DFT results

| compound | symmetry | expt. | method | remark | result |
|---|---|---|---|---|---|
| Ge4C | C2/m | - | GFN1-xTB (tight binding) | - | V/N 19 Å^3/atom |
| iron | Fm-3m | Fe (bcc, Im-3m): saturation moment per atom 2.2 μB | PBEsol | doubtful | magnetic moment 0.4 μB/atom |